Calculated properties

* F-43m InAs containing 5.6×10²⁰ cm⁻³ of Hg_In defects (3.12% of In sites), periodically repeated neutral impurity, at the pure host's r2SCAN+rVV10 lattice constants, SOC not included: r2SCAN (remark: the same calculation in HSE06 missed its lab check) rigid-band blue shift of the absorption edge of the undoped host at the same hole density 0.396 eV, hole optical mass from rigid-band filling of the pure host to the same carrier concentration 0.473 m_e, unscreened plasmon energy of the undoped host at matched hole density in the rigid-band approximation (RBA) 1.27 eV
* bulk GaSb (F-43m) in which Mg substitutes for 6.25% of the Ga (N_Mg = 1.1×10²¹ cm⁻³), periodically repeated neutral impurity, at the pure host's r2SCAN+rVV10 lattice constants, SOC not included: r2SCAN (remark: the same calculation in HSE06 missed its lab check) rigid-band blue shift of the absorption edge of the undoped host at the same hole density 0.711 eV, hole optical mass from rigid-band filling of the pure host to the same carrier concentration 0.348 m_e, unscreened plasmon energy of the undoped host at matched hole density in the rigid-band approximation (RBA) 2.09 eV
* Zn2SnO4 (P4122) with Al on 12.5% of the Zn sites (3.1×10²¹ cm⁻³), periodic array of neutral dopants, site beside 6 O, at the undoped r2SCAN lattice, no spin-orbit coupling: LAK on r2SCAN geometries (remark: the same calculation in HSE06 missed its lab check) band-filling shift of the absorption edge for as many electrons in the rigid bands of the dopant-free host 1.902 eV, optical mass for the same number of electrons added to the frozen bands of the undoped host 0.575 m_e, rigid-band unscreened plasma energy of the pristine host at equal electron density 2.72 eV
* antimony-doped Zn2SnO4 (P4122) (Sb on 6.25% of Sn sites, 7.7 × 10²⁰ Sb atoms per cm³), neutral dopants in a periodic supercell, undoped r2SCAN lattice parameters, without SOC: LAK on r2SCAN geometries (remark: the same calculation in HSE06 missed its lab check) band-filling shift of the absorption edge for as many electrons in the rigid bands of the dopant-free host 0.942 eV, optical mass for the same number of electrons added to the frozen bands of the undoped host 0.400 m_e, rigid-band unscreened plasma energy of the pristine host at equal electron density 1.63 eV
* Zn2SnO4 (P4122) with F on 3.12% of the O sites (1.5×10²¹ cm⁻³), periodic array of neutral dopants, site beside 3 Zn and 1 Sn, at the undoped r2SCAN lattice, site symmetry 1, no spin-orbit coupling: HSE06 on r2SCAN geometries (remark: this method missed its lab check; another form is close in energy, and other methods may prefer it) band-filling shift of the absorption edge for as many electrons in the rigid bands of the dopant-free host 1.384 eV, optical mass for the same number of electrons added to the frozen bands of the undoped host 0.454 m_e, rigid-band unscreened plasma energy of the pristine host at equal electron density 2.17 eV
* MgZnO2 (Pmc21) with Ce on 12.5% of the Zn sites (2.6×10²¹ cm⁻³), ordered alloy, periodic array of neutral dopants, at the undoped r2SCAN lattice, no spin-orbit coupling: HSE06 on r2SCAN geometries (remark: this method missed its lab check) band-filling shift of the absorption edge for as many electrons in the rigid bands of the dopant-free host 1.617 eV, optical mass for the same number of electrons added to the frozen bands of the undoped host 0.575 m_e, rigid-band unscreened plasma energy of the pristine host at equal electron density 2.52 eV
* GaSb (F-43m) with Cd on 6.25% of the Ga sites (1.1×10²¹ cm⁻³), periodic array of neutral dopants, at the undoped r2SCAN+rVV10 lattice, no spin-orbit coupling: TASK on r2SCAN geometries (remark: the same calculation in HSE06 missed its lab check) rigid-band blue shift of the absorption edge of the undoped host at the same hole density 0.732 eV, hole optical mass from rigid-band filling of the pure host to the same carrier concentration 0.334 m_e, unscreened plasmon energy of the undoped host at matched hole density in the rigid-band approximation (RBA) 2.13 eV
* heavily Cd-doped GaAlAs2 (P-4m2) with 6.25% substitution on the Ga sublattice (6.8×10²⁰ cm⁻³), ordered alloy, neutral dopants in a periodic supercell, undoped r2SCAN lattice parameters, without SOC: LAK on r2SCAN geometries (remark: the same calculation in HSE06 missed its lab check) rigid-band blue shift of the absorption edge of the undoped host at the same hole density 0.220 eV, hole optical mass from rigid-band filling of the pure host to the same carrier concentration 0.498 m_e, unscreened plasmon energy of the undoped host at matched hole density in the rigid-band approximation (RBA) 1.38 eV